First-principles data

Compound; Symmetry; System; Theory; Longitudinal modulus M passed to AMSET [GPa]
BiMgNa; P4/nmm; temperature: 900, bands: hse06, carriers: holes, doping: 19; strained cells' stresses (r2SCAN+rVV10); 49